DFT results

Calculations on ScBiSe3 [No. 11] with PET-OMAD-S+D3(BJ) (machine-learned potential) yield a bulk modulus B0 of 44 GPa.
With r²SCAN, we obtain for GeSi3O8 [No. 65] a bulk modulus B0 of 296 GPa.